DFT results

Crystal	Symmetry	System	Theory	Remark	Result
cobalt metastannate	#148	uniaxial [0001] strain of -3%, laterally clamped	HSE06 hybrid DFT	-	computed band gap 2.75 eV
CdAg4As2	R-3m	-	r2SCAN meta-GGA	-	volume 18.9 Å³ per atom
BaNbB4	#191	-	DFT (PBEsol)	-	lowest optical phonon at the zone centre (negative if imaginary) 112.0 cm⁻¹
BaSrCo2O6	#187	-	revTPSS	doubtful: it includes the strain energy of another functional's geometry	energy relative to the P4/mmm structure -147.8 meV/atom